Computed values

r²SCAN+U run on AlBa3Fe2O9 in P-3m1, #164 finished: interband imaginary permittivity ε″ at 3 eV = 7.3, interband imaginary permittivity ε″ at 5 eV = 0.41
r2SCAN meta-GGA run on Co3Ta in R-3m, #166 finished: smallest cobalt–cobalt separation d_min = 2.43 angstrom, Ta–Co nearest-neighbor distance = 2.55 angstrom